First-principles data

## α-cristobalite SiO2(101) with 4.9 single silanols per nm², reaction O-TaCl2(OH)2* + H2O → O-TaCl(OH)3* + HCl (co-reactant's ligand exchange; following O-H* + TaCl5 → O-TaCl4* + HCl and then O-TaCl4* + H2O → O-TaCl3(OH)* + HCl and then O-TaCl3(OH)* + H2O → O-TaCl2(OH)2* + HCl; the grafted Ta is bonded to one O and one OH of the surface), 1.63 nm² cell
r2SCAN+rVV10 results
d_Ta–O (newly formed bond, final state): 1.91 Å